Calculated properties

Calculations on a Sn-on-Y substitution (SnY) in cubic Y2O3 (Ia-3) (at the Y site with 6 O neighbors (average distance 2.28 Å), spin moment 1 μB in the -2 charge state and 0 μB in the -3 charge state) with r²SCAN (remark: one charge is never the lowest (negative U); such energies were too low in their lab check) yield a vertical photoionization energy (electron release from charge -3) of 0.95 eV.

Calculations on an interstitially incorporated O2 molecule in amorphous indium-zinc oxide (In:Zn molar ratio of 2:1) (at a site beside a void where it rests at charge 0 as a triplet O2 molecule, with O bonded to Zn at 2.45 Å, and O bonded to In at 2.59 Å, Fermi level at the conduction band minimum, against O2 gas) with HISS (remark: a learned potential made the glass; not checked against measurements, and a related check on crystals missed; without dispersion; one site in one model) yield a formation energy (charge -2) of 0.07 eV.

With r²SCAN+rVV10, we obtain for the reaction O-H* + O-Sn(NMe2)3* → (O)2Sn(NMe2)2* + HNMe2 (later ligand exchange; following O-H* + Sn(NMe2)4 → O-Sn(NMe2)3* + HNMe2; the grafted Sn is bonded to two O of the surface) on monoclinic HfO2(-111) with hydroxyl coverages of 2.3 OH/nm² (terminal) and 2.3 OH/nm² (bridging) (1.31 nm² simulation cell) (remark: not checked against measurements; other bonds change too) a reaction energy (to the separated products) of 1.86 eV and a desorption energy of the gaseous product of 1.12 eV.

With transition-state theory on RPBE with r²SCAN+rVV10's prefactor, we obtain for a single Ti adatom at a close-packed step of Ag(100) (remark: the same calculation in r2SCAN+rVV10 missed its lab check on barriers; the adatom is metastable, as it's lower once it enters or rearranges the surface; the prefactor is assumed, and may be tenfold off) a rate per path of descending the step by exchange (25 °C) of 7.5e+09 s⁻¹, a rate per path of descending the step by exchange (100 °C) of 2.7e+10 s⁻¹ and a rate per path of descending the step by exchange (250 °C) of 1.1e+11 s⁻¹.

Calculations on the reaction Ni(tmeda)* → Ni(CH3N(CH2)CH2CH2N(CH3)CH3)* + H* on Al-terminated NiAl(100) (tmeda: tetramethylethylenediamine) with RPBE//rev-vdW-DF2 (remark: this method puts whole depositions too far uphill) yield a reaction energy (each species adsorbed separately) of -0.59 eV.

Calculations on a Ru-on-Zr substitution (RuZr) in monoclinic ZrO2 (charge -1, spin 1/2, about C1 symmetry, nucleus: O with 3 Zr at 2.09 to 2.15 Å, 2.72 Å from the atom with the most spin) with r²SCAN on HSE06 geometries yield a quadrupole coupling eQVzz/h of ¹⁷O of 1.28 MHz and a net spin on the atom (in its Voronoi cell) of 0.042 electrons.

With r²SCAN+rVV10, we obtain for antipolar orthorhombic (Pbca) HfO2 with Sc on 6.25% of the cation sites and compensating vacancies on 1.56% of the O sites (clamped to the polar phase's (001) plane at -2% biaxial strain, in its own lowest orientation, one quasi-random Hf30Sc2O63 cell) a mean Bader charge of Sc of 2.11 e, a mean Bader charge of Hf of 2.73 e and a mean Bader charge of O of -1.36 e.

Calculations on a 4-atom Pd cluster on Ir(111) (lowest heaped or upright form) with r²SCAN+rVV10 yield a shortest Pd-Pd distance within the cluster of 2.59 Å, a shortest distance to a surface Ir atom of 2.61 Å, a net Bader charge on the cluster of 0.04 e, a net Hirshfeld spin moment on the cluster of 0.0 μB and an adhesion energy against the free cluster frozen in this shape (positive if bound) of 8.11 eV.